PBEsol+SOC gives CaNi2O5 [#63] (remark: not the ground state) a D(E) averaged from about 0.4 eV below to about 0.4 eV above E_F of 0.552 states/eV per atom, a maximum spin magnetic moment on a single atom of 0.858 μ_B and a largest magnitude of the atomic orbital moment μ_L of 0.072 μ_B.
r2SCAN+D3(BJ)-ATM predicts that a neutral Y-site vacancy (V_Y) in YZnRhGe2 [#119] (25-atom cell) has a D(E) averaged from about 0.4 eV below to about 0.4 eV above E_F of 0.483 states/eV per atom.